DFT results

1. TiMnAl2 (P4/mmm), (110) surface, 3.9 Å film: SOGGA electronic DOS in a window of about ±0.2 eV centered on the Fermi energy 1.206 states/eV per atom, near-E_F spin polarization -45.27 %, largest on-site spin moment 3.452 μB